DFT results

According to SCAN, Al4P2AsSb (Pmm2) has an electron effective mass of 0.27 m_e.
At the r2SCAN+SOC level, Au2Pd3In (P-6m2) shows a density of states within about 0.2 eV of the Fermi level of 1.128 states/eV per atom.